Computed values

Within r2SCAN meta-GGA, AsGa3In2N4 (space group P1) is found to have a me* of 0.07 mₑ.

LiNbO3 (lithium niobium oxide) (space group C2/m) (-2.25% biaxial strain in the (010) plane) was studied in DFT-LDA (remark: doubtful), where its me* equals 1.41 mₑ.

Within rev-vdW-DF2, Sc4GeTe7 (space group P-3m1) is found to have a me* of 0.63 mₑ.

Na3MgYSe4 (space group P-43m) was studied in r2SCAN meta-GGA, where its me* equals 0.61 mₑ.

In the lab, N4Si3 (amorphous) shows an electron mass of 0.5 m_e (film, approximate value). β-N4Si3 (-2.25% biaxial strain in the (10-10) plane, other dimensions held) was studied in DFT (PBEsol) (remark: doubtful), where its me* equals 0.66 mₑ.

Within DFT (PBEsol), Li2TaNbO6 (lithium tantalum niobium oxide) (space group R-3) (at 6 GPa) is found to have a me* of 0.61 mₑ.

NaAuF4 (sodium gold fluoride) (space group I4/mcm) was studied in PBE+D3(BJ) (remark: doubtful), where its me* equals 2.48 mₑ.

Cs2TiCl6 (space group Fm-3m) (at 2 GPa) was studied in TPSS, where its me* equals 2.46 mₑ.

NaBrF (space group I4/mmm) (at 4.5 GPa) was studied in DFT-LDA, where its me* equals 0.57 mₑ.

Br6CsGe2K (space group Pm) (-3% uniaxial strain along [100], other dimensions held) was studied in r2SCAN meta-GGA, where its me* equals 0.54 mₑ.

Within r2SCAN meta-GGA, PdAs2 (palladium arsenide) (space group C2/c) is found to have a me* of 0.21 mₑ.

Within GLLB-SC, In2GaP3 (space group Imm2) is found to have a me* of 0.11 mₑ.

In the lab, unstrained SZn (phase not stated) shows an electron mass of 0.28 m_e (at Γ). Within PBEsol+U, 4H-SZn (+1.5% biaxial strain in the (0001) plane, other dimensions held) is found to have a me* of 0.17 mₑ.

WMoO6 (space group Cmmm) was studied in DFT (PBE) (remark: doubtful: the gap is so narrow that the bands may be inverted), where its me* equals 0.23 mₑ.

Within rev-vdW-DF2, Li2O3Si (space group Cmc21) (-2.4% biaxial strain in the (001) plane) is found to have a me* of 0.55 mₑ.

B1 FK was studied in r2SCAN meta-GGA, where its me* equals 0.55 mₑ.

KLaSn2O6 (potassium lanthanum tin oxide) (space group P4/mmm) was studied in PBE+D3(BJ), where its me* equals 0.20 mₑ.

LiLaTi2O6 (lithium lanthanum titanium oxide) (space group I-42m) (at 6 GPa) was studied in r2SCAN meta-GGA (remark: doubtful), where its me* equals 0.78 mₑ.

Ga2AlN3 (gallium aluminum nitride) (space group P63mc) was studied in PBEsol+D3(BJ), where its me* equals 0.22 mₑ.

Within r2SCAN+D4, BeCd4Zn3Te8 (beryllium cadmium zinc telluride) (space group Pm) is found to have a me* of 0.14 mₑ.

Within DFT (PBEsol), AlAs2In3P2 (space group Cm) (+3% biaxial strain in the (100) plane) is found to have a me* of 0.04 mₑ.

A two-dimensional (2D) nanosheet of MoS2Se6W3 (+2% biaxial strain in its plane) was studied in DFT (PBE), where its me* equals 0.36 mₑ.

Within WC, ZrHfO4 (space group P-4m2) is found to have a me* of 0.85 mₑ.

GeSi3O8 (space group Pmmm) (+2.4% biaxial strain in the (001) plane) was studied in GLLB-SC, where its me* equals 0.42 mₑ.